Computed values

When Fm-3m TiN(100) on I4/mmm Sr3Ti2O7(001), fit 2 is calculated with r2SCAN+rVV10 with HSE06 band edges (remark: this method failed a lab check: a barrier's change between two metals on one substrate), the electron barrier is 0.0775 eV and the hole barrier is 3.37 eV. When the NiSi₂/Ga₂AsSb(001) contact is calculated with r2SCAN with HSE06 band edges (remark: this method failed a lab check: a barrier's change between two contacts on one III–V crystal; this method failed a lab check: a barrier's change between two nitrides or other such compounds on Si or Ge), the electron barrier is 0.156 eV and the hole barrier is 0.256 eV. We ran r2SCAN with HSE06 band edges on the Zr/AlAs(001) contact (remark: this method failed a lab check: a barrier's change between two contacts on one III–V crystal; this method failed a lab check: a barrier's change between two nitrides or other such compounds on Si or Ge) and found that its electron barrier is 0.373 eV and its hole barrier is 1.62 eV. We ran r2SCAN+rVV10 with HSE06 band edges on the hexagonal TaS₂(0001)/orthorhombic Sr₂PdO₃(101) interface (remark: this method failed a lab check: a barrier's change between two metals on one substrate) and found that its electron barrier is 1.12 eV and its hole barrier is 0.910 eV. We ran r2SCAN+rVV10 with HSE06 band edges on the bcc Mo(110)/β-Lu₂Si₂O₇(010) interface, fit 2 (remark: this method failed a lab check: a barrier's change between two metals on one substrate) and found that its electron barrier is 2.38 eV and its hole barrier is 4.35 eV. We ran r2SCAN with HSE06 band edges on the Co/ZnSe(110) contact (remark: this method failed a lab check: a barrier's change between two contacts on one III–V crystal; this method failed a lab check: a barrier's change between two nitrides or other such compounds on Si or Ge) and found that its electron barrier is 0.838 eV and its hole barrier is 1.45 eV. Experimentally, Co on ZnSe has a Schottky barrier for electrons of 1.72 eV. When the hexagonal Ru(10-10)/cubic C(111) interface, fit 3 is calculated with r2SCAN+rVV10 with HSE06 band edges (remark: this method failed a lab check: a barrier's change between two metals on one substrate), the electron barrier is 4.23 eV and the hole barrier is 1.08 eV. We ran r2SCAN+rVV10 with HSE06 band edges on the fcc Ag(111)/hexagonal MoS₂(0001) interface (remark: this method failed a lab check: a barrier's change between two metals on one substrate) and found that its electron barrier is 0.380 eV and its hole barrier is 1.07 eV. When the trigonal Sb₂Te(0001)/orthorhombic antiperovskite Sr₃SiO(010) interface is calculated with r2SCAN+rVV10 with HSE06 band edges (remark: this method failed a lab check: a barrier's change between two metals on one substrate), the electron barrier is 0.766 eV and the hole barrier is -0.0832 eV. We ran r2SCAN+rVV10 with HSE06 band edges on I41/amd Sn(100) on P42/mnm MgF2(110) (remark: this method failed a lab check: a barrier's change between two metals on one substrate) and found that its electron barrier is 2.41 eV and its hole barrier is 7.23 eV. When P42/mnm TaO2(100) on Fm-3m SrCl2(111) is calculated with r2SCAN+rVV10 with HSE06 band edges (remark: this method failed a lab check: a barrier's change between two metals on one substrate), the electron barrier is 2.34 eV and the hole barrier is 4.31 eV. When the orthorhombic PdGe(111)/orthorhombic BaMgF₄(010) interface is calculated with r2SCAN+rVV10 with HSE06 band edges (remark: this method failed a lab check: a barrier's change between two metals on one substrate), the electron barrier is 3.61 eV and the hole barrier is 5.85 eV. We ran r2SCAN with HSE06 band edges on the TiGe₂/ZnTe(001) contact (remark: this method failed a lab check: a barrier's change between two contacts on one III–V crystal; this method failed a lab check: a barrier's change between two nitrides or other such compounds on Si or Ge) and found that its electron barrier is 1.21 eV and its hole barrier is 0.753 eV. When the tetragonal V₃B₂(201)/tetragonal SnO₂(100) interface is calculated with r2SCAN+rVV10 with HSE06 band edges (remark: this method failed a lab check: a barrier's change between two metals on one substrate), the electron barrier is -0.502 eV and the hole barrier is 3.35 eV. When the trigonal PtSe₂(0001)/wurtz-stannite Cu₂MgSiS₄(010) interface is calculated with r2SCAN+rVV10 with HSE06 band edges (remark: this method failed a lab check: a barrier's change between two metals on one substrate), the electron barrier is 2.23 eV and the hole barrier is 0.875 eV. When the cubic DyH₂(111)/cubic Si(110) interface, fit 2 is calculated with r2SCAN+rVV10 with HSE06 band edges (remark: this method failed a lab check: a barrier's change between two metals on one substrate; 4f levels left out), the electron barrier is 0.749 eV and the hole barrier is 0.367 eV. When the cubic Ca(100)/rhombohedral CaCO₃(10-14) interface is calculated with r2SCAN+rVV10 with HSE06 band edges (remark: this method failed a lab check: a barrier's change between two metals on one substrate), the electron barrier is 1.30 eV and the hole barrier is 5.84 eV. We ran r2SCAN+rVV10 with HSE06 band edges on monolayer antimonene contacted by TiS₂ (remark: this method failed a lab check: a barrier's change between two contacts, against spectra) and found that its electron barrier is 1.64 eV and its hole barrier is -0.169 eV. When the hexagonal C(0001)/monoclinic As₂S₃(010) interface is calculated with r2SCAN+rVV10 with HSE06 band edges (remark: this method failed a lab check: a barrier's change between two metals on one substrate), the electron barrier is 0.999 eV and the hole barrier is 1.71 eV. We ran r2SCAN+rVV10 with HSE06 band edges on P6/mmm SrAg5(10-10) on P63/mmc BaNiO3(10-10) (remark: this method failed a lab check: a barrier's change between two metals on one substrate) and found that its electron barrier is 0.512 eV and its hole barrier is 2.69 eV. When the hexagonal Co(10-10)/monoclinic As₂Te₃(100) interface is calculated with r2SCAN+rVV10 with HSE06 band edges (remark: this method failed a lab check: a barrier's change between two metals on one substrate), the electron barrier is 0.199 eV and the hole barrier is 0.466 eV. We ran r2SCAN+rVV10 with HSE06 band edges on the cubic AuZn(100)/rhombohedral In₆WO₁₂(12-3-1) interface (remark: this method failed a lab check: a barrier's change between two metals on one substrate) and found that its electron barrier is 0.0960 eV and its hole barrier is 3.62 eV. When the Na/CdTe(001) contact is calculated with r2SCAN with HSE06 band edges (remark: this method failed a lab check: a barrier's change between two contacts on one III–V crystal; this method failed a lab check: a barrier's change between two nitrides or other such compounds on Si or Ge), the electron barrier is -0.470 eV and the hole barrier is 1.71 eV. When Fm-3m Pd(111) on P212121 BaGeO3(001) is calculated with r2SCAN+rVV10 with HSE06 band edges (remark: this method failed a lab check: a barrier's change between two metals on one substrate), the electron barrier is 2.30 eV and the hole barrier is 3.21 eV.